{"formula": "ScBi2YO6", "sg": "R3", "xc": "r2SCAN", "modulus of elasticity in shear [GPa]": 29.8, "Young's modulus E [GPa]": 77.6, "ν": 0.30, "calculated density [g/cm^3]": 7.24, "K [GPa]": 62.0, "universal anisotropy index A^U": 2.3}
{"formula": "Ba2CdAmO6", "sg": "Fm-3m", "xc": "r2SCAN", "electron DOS mass mde [m₀]": 18, "effective density of states at the conduction band edge at 300 K [cm^-3]": 1.9e+21, "E(next same-spin CB) − E(lowest CB) [eV]": 0.72, "hole effective mass mp* [m₀]": 5.9, "hole DOS mass mdh [m₀]": 7.0, "effective valence band density of states (300 K) [cm^-3]": 4.7e+20}
{"formula": "Sn2La3Ge2", "sg": "Immm", "case": "119Sn Mössbauer resonance", "xc": "r2SCAN", "Sn isomer shift relative to CaSnO3 or SnO2 [mm/s]": 2.05, "electric quadrupole splitting at the tin nucleus [mm/s]": 1.58, "Vzz at the Sn nucleus [×10²¹ V/m²]": -18.8, "EFG asymmetry (Sn)": 0.32}
{"formula": "calcium manganite", "sg": "Imma", "xc": "r2SCAN+U", "electron m* (∥ b) [m₀]": 0.35, "c-axis electron effective mass [m₀]": 0.68, "me*[100] [m₀]": 0.68}
{"formula": "Ba2LaPt", "sg": "Amm2", "xc": "r2SCAN+rVV10", "D(EF) with spin-orbit interaction [per eV per atom]": 0.81}
{"formula": "LaAgW2O8", "sg": "P-1", "xc": "r2SCAN", "dNN(W–O) [Å]": 1.77, "dNN(Ag–O) [Å]": 2.22, "dNN(La–O) [Å]": 2.39}
{"formula": "La3SeS2", "sg": "Immm", "xc": "r2SCAN+rVV10", "real permittivity ε′ at 633 nm": -2.7, "ε2 at 633 nm": 2.1}
{"formula": "CrAsSe", "sg": "P213", "xc": "r2SCAN", "electron DOS mass mde [m₀]": 2.3, "effective density of states at the conduction band edge at 300 K [cm^-3]": 8.6e+19, "E(next same-spin CB) − E(lowest CB) [eV]": 0.00, "energy distance to the bottom of the conduction band of opposite spin [eV]": 0.39, "hole effective mass mp* [m₀]": 0.44, "hole DOS mass mdh [m₀]": 1.6}
{"formula": "Sc4Y2S9", "sg": "P-3c1", "xc": "r2SCAN", "E(VB) − E(VB−1) [eV]": 0.00}
{"formula": "Al8Co2Sm", "sg": "Pbam", "xc": "r2SCAN", "DOS(EF) [per eV per atom]": 0.36}
{"formula": "C12H16O6", "sg": "P-1", "xc": "HSE06", "calculated direct band gap [eV]": 6.64, "calculated E_gap with SO coupling [eV]": 6.65}
{"formula": "TaK2RbSe4", "sg": "I-42m", "xc": "r2SCAN+rVV10", "mean atomic volume [Å3/atom]": 32.5}
{"formula": "MnAs2Te4", "sg": "C2/m", "xc": "r2SCAN+rVV10", "dNN(As–Te) [Å]": 2.64, "dNN(Mn–Te) [Å]": 2.80}
{"formula": "Al3Ir2NiTi2Sc", "sg": "Amm2", "xc": "r2SCAN", "44 component of the elastic stiffness tensor in Voigt notation [GPa]": 70.1, "55 component of the elastic stiffness tensor in Voigt notation [GPa]": 102, "66 component of the elastic stiffness tensor in Voigt notation [GPa]": 92.0}
{"formula": "Al2GaZn", "sg": "P4/mmm", "xc": "r2SCAN", "reflectivity at 450 nm [%]": 90, "reflectivity at 550 nm [%]": 89, "reflectivity at 633 nm [%]": 85, "reflectivity at 650 nm [%]": 83}
{"formula": "Pd9Nb2Sb", "sg": "P4/mmm", "xc": "r2SCAN", "N_4d(EF) of Nb in states/(eV·Nb atom)": 1.03, "N_4d(EF) of Pd in states/(eV·Pd atom)": 0.25, "N_5s(EF) of Sb in states/(eV·Sb atom)": 0.013, "N_5p(EF) of Sb in states/(eV·Sb atom)": 0.91}